Calculations on one impact of a neutral 75 eV Ar atom on initially bare Si(100), with buckled dimers (p(2×2)), after adding 13.5 F per nm² (incident along the normal, aimed at a point 0.1 Å from the middle of the widest gap between the top atoms, on a line that passes 1.44 Å from F 0.5 Å below the top and 0.89 Å from Si 3.5 Å below the top, slab at 0 K, at the moment of the greatest force on the projectile) with PBEsol on r2SCAN geometries (remark: not checked against measurements; one trajectory, not a mean) yield a potential energy relative to the slab at rest and the projectile at infinity of 31.95 eV.